Calculated properties

B2Al3NP4 [R3m] / PET-MAD-S 1.6 (machine-learned potential) / frequency of the lowest Γ-point optical mode (negative values denote imaginary frequencies): 92.14 cm-1
Na3CrI6 [P-31c] / r2SCAN / frequency of the lowest Γ-point optical mode (negative values denote imaginary frequencies): 20.16 cm-1
ordered Ti2Sn0.5Si0.5N [P-6m2] / HSE06 / frequency of the lowest Γ-point optical mode (negative values denote imaginary frequencies): 86.60 cm-1
Co2In2Cu [R3m] / MACE-MPA-0 (machine-learned potential) / frequency of the lowest Γ-point optical mode (negative values denote imaginary frequencies): 62.79 cm-1
C15 ZrCo2 [Fd-3m], +1.5% biaxial strain in the (001) plane, other dimensions held / PBEsol / frequency of the lowest Γ-point optical mode (negative values denote imaginary frequencies): 102.0 cm-1
UNi5Al2 [I4/mmm] / MACE-MPA-0 (machine-learned potential) / frequency of the lowest Γ-point optical mode (negative values denote imaginary frequencies): 89.34 cm-1
SrAlGeH [P3m1], (10-10) in-plane biaxial strain of -1% / SevenNet-0 (machine-learned potential) / frequency of the lowest Γ-point optical mode (negative values denote imaginary frequencies): 83.10 cm-1
HfTe2 (hafnium ditelluride) [P-3m1] / optB88-vdW / frequency of the lowest Γ-point optical mode (negative values denote imaginary frequencies): 74.29 cm-1
AgInOS [P21/c] / MACE-MPA-0 (machine-learned potential) (remark: doubtful) / frequency of the lowest Γ-point optical mode (negative values denote imaginary frequencies): 23.67 cm-1
ordered Sn0.1Ge0.3Si0.6 [R3m] / GFN1-xTB (tight binding) / frequency of the lowest Γ-point optical mode (negative values denote imaginary frequencies): 33.28 cm-1
In2SnAs [P63/mmc] / MACE-MPA-0 (machine-learned potential) / frequency of the lowest Γ-point optical mode (negative values denote imaginary frequencies): 23.22 cm-1
SrPbCr2O8 [I-4m2] / PBEsol (remark: doubtful: two programs disagree under PBEsol) / frequency of the lowest Γ-point optical mode (negative values denote imaginary frequencies): 47.28 cm-1
Ba4SbTe2Cl [I4/mmm] / SG4 / frequency of the lowest Γ-point optical mode (negative values denote imaginary frequencies): 33.85 cm-1
Nb3C [Cmcm] / PET-OMat-S (machine-learned potential) / frequency of the lowest Γ-point optical mode (negative values denote imaginary frequencies): 118.5 cm-1
PuSi3 [Pm-3m] / HSE06 (remark: not the ground state; doubtful) / frequency of the lowest Γ-point optical mode (negative values denote imaginary frequencies): 79.82 cm-1
Co3Pd5 [Pmm2] / EAM (force field) / frequency of the lowest Γ-point optical mode (negative values denote imaginary frequencies): 59.30 cm-1